Computed values

Q: What does PBE give for an In dopant on a Cd site (InCd) in CdZnS₂ in P4̄m2 (with 25% indium)?
A: The calculated widest gap near the Fermi level is 0.970 eV and the calculated gap between filled and empty levels is 0.000 eV.

Q: What does r²SCAN give for a neutral Ba interstitial in BaTiO3 in Pm (30-atom cell)?
A: The calculated widest gap near the Fermi level is 2.391 eV and the calculated gap between filled and empty levels is 0.000 eV.
Experiment gives undoped BaTiO3 (tetragonal, P4mm) a band gap of 3.3 eV.